Simulation summary

1. α-Al2O3 (R-3c), Ca on Al's site next to Zr on Al's site, charge +2, spin 1, about C1 symmetry, nucleus: Al with 6 O at 1.80 to 2.03 Å, 1.97 Å from the atom with the most spin, mean of 2 alike: HSE06 aluminum-27 nuclear quadrupole coupling eQV_zz/h 4.96 MHz, electric field gradient asymmetry parameter 0.31, net spin within the atom's Voronoi cell -0.007 electrons, s contribution to the site's PAW-sphere spin magnetisation -0.002 electrons, p-projected spin magnetization within the atom's PAW sphere -0.003 electrons, integrated d spin density inside the atomic PAW sphere -0.002 electrons
2. AlN, Be atom occupying an Al lattice site complexed with a Si atom occupying an Al lattice site, charge +1, spin 1/2, about Cs symmetry, nucleus: Al with 4 N at 1.87 to 1.89 Å, 1.89 Å from the atom with the most spin: DD-PBE0 on HSE06 geometries aluminum-27 nuclear quadrupole coupling eQV_zz/h 4.40 MHz, net spin within the atom's Voronoi cell 0.000 electrons